## amorphous InGaZnO4 (cooled at 3 K/ps), Zn atom (neighbours O at 1.87, 1.89, 2.13 and 2.18 Å; nearest metal Zn at 2.85 Å; 2.38 Å from the defect) at an O vacancy (charge +2; the missing O was bonded to 1 In, 2 Ga and 1 Zn; nearest metals In at 2.2 Å, Zn at 2.4 Å, Ga at 2.5 Å, Ga at 2.8 Å and In at 3.1 Å)
r2SCAN ΔSCF results
remark: not checked against measurements; a learned potential made the glass; without the cell's charged background, about 0.2 eV higher per unit of positive charge
Zn 2p core-level binding energy shift relative to the Zn average in the defect-free film: 0.54 eV